Simulation summary

Task: estimate the r²SCAN+rVV10 result for Cu₂As₂Se₅ (C2/m, monoclinic).
Answer: avg. Im ε_inter for λ from 800 to 2500 nm 8.8

Task: estimate the r2SCAN result for Sc5Ru4Pt (P4/mmm).
Answer: avg. Im ε_inter for λ from 800 to 2500 nm 18

Task: estimate the r2SCAN result for Mg4ZrAu5 (P4/mmm).
Answer: avg. Im ε_inter for λ from 800 to 2500 nm 44

Task: estimate the r2SCAN result for La2MgIr2 (C2/c).
Answer: avg. Im ε_inter for λ from 800 to 2500 nm 31

Task: estimate the r2SCAN result for Pt₅AgAs (P4/mmm, tetragonal).
Answer: avg. Im ε_inter for λ from 800 to 2500 nm 42

Q: What does r2SCAN give for ThBC (P4₁22, tetragonal)?
A: The avg. Im ε_inter for λ from 800 to 2500 nm is 23.

Q: What does r2SCAN give for LaMgZn₂Ge₂ (P3̄m1, trigonal)?
A: The avg. Im ε_inter for λ from 800 to 2500 nm is 24.

Q: What does r2SCAN give for CaInSn (P21/c)?
A: The avg. Im ε_inter for λ from 800 to 2500 nm is 22.

Q: What does r²SCAN+rVV10 give for Y₄ZnTe₃ (Cmmm, orthorhombic)?
A: The avg. Im ε_inter for λ from 800 to 2500 nm is 23.

Task: estimate the r2SCAN result for Ti₂NbGe₆ (C222, orthorhombic).
Answer: avg. Im ε_inter for λ from 800 to 2500 nm 31

Q: What does r2SCAN give for ordered Zr₀.₂₅Ti₀.₇₅ (Cmcm, orthorhombic)?
A: The avg. Im ε_inter for λ from 800 to 2500 nm is 45.

Task: estimate the r2SCAN result for LaIrSi₃ (I4mm, tetragonal).
Answer: avg. Im ε_inter for λ from 800 to 2500 nm 27

Q: What does r2SCAN give for Pt₄InB (C2/c, monoclinic)?
A: The avg. Im ε_inter for λ from 800 to 2500 nm is 34.

Task: estimate the r2SCAN result for Hf₃TaN₂ (Cmcm, orthorhombic).
Answer: avg. Im ε_inter for λ from 800 to 2500 nm 22

Q: What does r2SCAN give for ErPtAs (P6₃/mmc, hexagonal)?
A: The avg. Im ε_inter for λ from 800 to 2500 nm is 23.

Q: What does r2SCAN give for Ni₅Si₃ (Cmmm, orthorhombic)?
A: The avg. Im ε_inter for λ from 800 to 2500 nm is 17.

Q: What does r2SCAN give for ScMnCoC₂ (I4̄m2, tetragonal)?
A: The avg. Im ε_inter for λ from 800 to 2500 nm is 23.

Q: What does r2SCAN give for YPt₉In₂ (P4/mmm, tetragonal)?
A: The avg. Im ε_inter for λ from 800 to 2500 nm is 41.

Task: estimate the r²SCAN+rVV10 result for CuSbTe3 (P21/m).
Answer: avg. Im ε_inter for λ from 800 to 2500 nm 25

Task: estimate the r2SCAN result for Ta₃Si (Pnma, orthorhombic).
Answer: avg. Im ε_inter for λ from 800 to 2500 nm 45

Q: What does r2SCAN give for Hf₆NbZn₅ (Immm, orthorhombic)?
A: The avg. Im ε_inter for λ from 800 to 2500 nm is 30.

Q: What does r2SCAN give for MgPt₅Zn₂ (I4/mmm, tetragonal)?
A: The avg. Im ε_inter for λ from 800 to 2500 nm is 54.

Task: estimate the r2SCAN result for Sc₈Ru₂Pd (Imm2, orthorhombic).
Answer: avg. Im ε_inter for λ from 800 to 2500 nm 25

Q: What does r2SCAN give for Ti₄NbAl₃ (P4/mmm, tetragonal)?
A: The avg. Im ε_inter for λ from 800 to 2500 nm is 41.